Calculated properties

Task: estimate the transition-state theory on r2SCAN+rVV10 result for the reaction P(SiH3)3(g) + Cl* → P(SiH3)2* + SiH3Cl(g) (exchange with a surface group; the two bonds swap partners) at a surface Si atom on Si(111) covered with adsorbed chlorine (in-plane supercell area of 1.15 nm²) (remark: not checked against measurements).
Answer: log10(r/s⁻¹) per free site from the gas at 1 Torr and 400 °C -23.2, log10(r/s⁻¹) per free site from the gas at 1 Torr and 600 °C -18.3, log10(r/s⁻¹) per free site from the gas at 1 Torr and 800 °C -15.2, log10(r/s⁻¹) per free site from the gas at 1 Torr and 1000 °C -13.1, log10(k/s⁻¹) from the adsorbed state at 400 °C -14.5 and log10(k/s⁻¹) from the adsorbed state at 600 °C -9.3

Task: estimate the transition-state theory on HSE06-D3(BJ)//r2SCAN+rVV10 result for the etch step (*O)2SiF2 + HF(g) → (*O)SiF3 + *OH (HF breaking the Si-O back bond; once the site has reacted with 1 HF) on α-cristobalite SiO2(101) with 4.9 single silanols per nm² (1.63 nm² cell) (remark: r2SCAN+rVV10 missed its lab check on barriers; a higher saddle may lie on the way).
Answer: log10(rate/s⁻¹) per free site, from the gas at 1 Torr and 25 °C -12.3, log10(rate/s⁻¹) per free site, from the gas at 1 Torr and 250 °C -6.3, log10(rate/s⁻¹) per free site, from the gas at 1 Torr and 600 °C -3.1, log10(k/s⁻¹) from the adsorbed state at 25 °C -11.8, log10(k/s⁻¹) from the adsorbed state at 250 °C -1.7 and log10(k/s⁻¹) from the adsorbed state at 600 °C 3.8

Task: estimate the transition-state theory on rev-vdW-DF2//r2SCAN+rVV10 result for the etch step (*Ge)(*Si)GeCl2 + Cl2(g) → (*Si)GeCl3 + *GeCl (Cl2 breaking the Ge-Ge back bond; once the site has reacted with 1 Cl2) on Si0.5Ge0.5(100)-(2×1), with one Cl on each dimer atom (at the Ge that starts bonded to Cl at 2.18, Cl at 2.27, Si at 2.44 and Ge at 2.52 Å, whose 2.52 Å bond breaks, 1.22 nm² cell) (remark: r2SCAN+rVV10 missed its lab check on barriers; a lower path may exist; includes the strain of a crowded layer; one random arrangement of the alloy).
Answer: log10(r/s⁻¹) for barrier crossing per vacant site from the gas at 1 Torr and 25 °C -3.0, log10(r/s⁻¹) for barrier crossing per vacant site from the gas at 1 Torr and 250 °C -0.6 and log10(r/s⁻¹) for barrier crossing per vacant site from the gas at 1 Torr and 600 °C 0.8